Simulation summary

Within PBE0, tetragonal LuZn₃Hf₃F₂₁ (lutetium zinc hafnium fluoride) in P42₁2, tetragonal is found to have a static k value of 7.
Within HSEsol, tetragonal Mn₂GaAlSi₂ (manganese gallium aluminum silicide) in P4mm, tetragonal is found to have a static k value of 42.
Within hybrid DFT (HSE06), Sc6WO12 in R-3 is found to have a static k value of 30.
Within r²SCAN+U, with HSE06's ε∞, tetragonal La₂NiO₄ (lanthanum nickel oxide) in P4₂/ncm, tetragonal is found to have a static k value of 25.
tetragonal Na₂Si₂O₅ in I4₁, tetragonal was studied in DFT (r2SCAN), where its static k value equals 5.
tetragonal Si₂C in P4₃2₁2, tetragonal was studied in r²SCANh, where its static k value equals 17.
YAu8Sc7S16 in Pm was studied in r²SCANh, where its static k value equals 15.
rhombohedral PbGeTe₂ in R3m, rhombohedral was studied in r²SCAN+rVV10, where its static k value equals 292.
Within r²SCAN, with HSE06's ε∞, orthorhombic Gd₃ScO₆ (gadolinium scandium oxide) in Cmc2₁, orthorhombic is found to have a static k value of 17.
Within hybrid DFT (HSE06), AlNb3O6 in P6322 is found to have a static k value of 13.
Within DFT (r2SCAN), orthorhombic Sc₄TaNb₃O₁₆ (scandium tantalum niobium oxide) in Pmm2, orthorhombic is found to have a static k value of 80.
tetragonal GaMgBaNaS₄ in I4̄, tetragonal was studied in DFT (r2SCAN), where its static k value equals 10.